orthorhombic AlAg2Na2 [#71] by HSE06 hybrid DFT → density of states within about 0.2 eV of the Fermi energy 0.345 states/eV per atom, Hill shear modulus 10.90 GPa, modulus of elasticity (Hill average) 29.00 GPa, ν (Hill average) 0.331, polycrystalline longitudinal sound velocity 3.273 km/s, S-wave velocity of the polycrystalline material 1.645 km/s